Simulation summary

formula & space group & case & method & remark & result \\
\hline
CrMn$_{2}$Si & P4/mmm, no. 123 & - & r²SCAN & - & DOS within ~0.2 eV of E$_{F}$ 0.513 states/eV per atom; Fermi velocity averaged over the Fermi surface 2.877 10⁵ m/s; G$_{VRH}$ 145.7 GPa; E$_{VRH}$ 373.1 GPa; elastic stiffness constant C$_{11}$ 460.5 GPa; elastic stiffness constant C$_{12}$ 180.5 GPa \\
PdCuSn$_{4}$ & Fmmm, no. 69 & neutral B at an interstitial site, 24-atom cell & r²SCAN & - & maximum atomic displacement in the host lattice 0.242 Å \\
MgCd$_{2}$Hg$_{2}$S$_{5}$ & Imm2, no. 44 & neutral S self-interstitial, 30-atom cell, from the pure elements & GGA-PBEsol & - & formation enthalpy 1.31 eV \\
CuC2NH2Br & - & Te substituting for Br in a sheet, 16.7% Te & HISS & doubtful & calculated max. energy gap near E$_{F}$ 1.204 eV \\
CdHgZnS$_{3}$ & P2$_{1}$, no. 4 & - & SevenNet-0 (machine-learned potential) & - & cell volume per atom 24.4 Å³ per atom \\
Ca$_{5}$Sb$_{3}$ & P6$_{3}$/mcm, no. 193 & Pb-on-Sb substitution, 1 in 12 & r2SCAN+SOC & - & DOS within ~0.4 eV of E$_{F}$ 0.250 states/eV per atom \\
Co$_{5}$Ni$_{2}$Al$_{7}$ & P$\bar{1}$, no. 2 & neutral Ni monovacancy, 28-atom cell & PBEsol+DMFT & - & largest lasting magnetic moment of any d shell in the paramagnetic regime 0.259 μ_B; largest instantaneous d-shell magnetic moment 1.343 μ_B \\
VPt$_{3}$Zn$_{2}$ & - & (110) surface slab, about 8 Å thick ({110} on the underlying tetragonal axes) & HSE & - & calculated band gap 0.00 eV \\
chalcopyrite ZnSnP$_{2}$ & - & Ag-on-Zn substitution, 1 in 8 & r²SCAN & - & substitution energy E$_{sub}$ 1.66 eV \\
BaCa$_{3}$La$_{2}$Nb$_{2}$O$_{12}$ & Pm, no. 6 & - & r²SCAN & doubtful: the cell and its end members may not have kept one structure & mixing energy relative to Ba$_{2}$LaNbO$_{6}$ and Ca$_{2}$LaNbO$_{6}$ in the C2/m structure 18.55 meV per atom \\
(100) AuCu$_{2}$In$_{4}$ surface & C2/m, no. 12 & 7.1 Å film & r²SCAN & - & average nearest-neighbor distance 2.641 Å; film thickness measured between the outermost atomic centers 6.317 Å; shortest interatomic distance 2.592 Å \\
La2Rh2Pd & P4/mbm & (100) surface, 3.7 Å film & HSE & - & DOS within ~0.2 eV of E$_{F}$ 0.461 states/eV per atom \\